[DFT-r2SCAN] double perovskite Ca2LuTaO6: average volume per atom = 13 Å3/atom
[DFT-r2SCAN] Sr2Pd4SbAs3 [P-4m2] (remark: metallic, and in good metals electrons carry most of the heat): Pugh's ratio B/G = 3.48, longitudinal sound velocity = 4.11 km/s, S-wave velocity V_S = 1.87 km/s, mean acoustic wave velocity = 2.11 km/s, Debye temperature = 229 K, minimum lattice contribution to the thermal conductivity = 0.58 W/m-K
[DFT-r2SCAN] BaRhO3 [P63/mmc]: number of 5p electrons per barium atom in filled states = 5.9, band center ε_5p − E_F of occupied Ba states = -11.84 eV, number of 4d electrons per rhodium atom in filled states = 7.0, band center ε_4d − E_F of occupied Rh states = -3.82 eV, number of 2p electrons per oxygen atom in filled states = 5.0, band center ε_2p − E_F of occupied O states = -3.42 eV
[r2SCAN+rVV10] α-C2H2O4: ΔE(VB1–VB2) = 0.03 eV
[r2SCAN+U+rVV10] TlMnPdCl6 [P1]: V_zz(Tl) = -9.34 ×10²¹ V/m², asymmetry parameter of the electric field gradient at Tl = 0.92, V_zz(Mn) = -0.95 ×10²¹ V/m², asymmetry parameter of the electric field gradient at Mn = 0.71, Mn quadrupolar coupling magnitude = 7.56 MHz, frequency of the uppermost Mn NQR line = 2.10 MHz
[DFT-r2SCAN] LaMgPdAg [R3m]: bare intraband plasma frequency ħω_p = 4.59 eV, minimum unscreened plasma energy over polarizations = 3.14 eV, energy of the lowest-lying plasmon = 10.07 eV, −Re(ε)/Im(ε) at a wavelength of 633 nm = 0.56, solar absorptance at zero transmittance = 39 %, T_lum (film thickness 10 nm) = 41 %
[r2SCAN+rVV10] CsBeCl3 [C2/m]: bulk elastic modulus = 16 GPa
[r2SCAN+U] BaAg2NpBr8 [P-1]: net spin moment = 0.2 μB per atom